Simulation summary

When H2 adsorbed on Mo(110) precovered with 7.1 F per nm² (1.12 nm² cell) is calculated with rev-vdW-DF2 (remark: the layer rearranges into a higher form than its reference, and a lower one may exist), the shortest H–Mo bond length between adsorbate and surface is 1.91 Å and the hydrogen–hydrogen bond length in the adsorbate is 0.86 Å. When H2(ads) on the mixed Mo–Si termination of tetragonal MoSi2(110) is calculated with rev-vdW-DF2, the shortest H–Mo bond length between adsorbate and surface is 1.90 Å and the hydrogen–hydrogen bond length in the adsorbate is 0.85 Å.